First-principles data

Q: What does PBE give for the (11-20) surface of CoSe in P63/mmc (5.3 Å film) (remark: doubtful: it includes the strain energy of another functional's geometry)?
A: The surface energy σ is 0.44 J/m^2.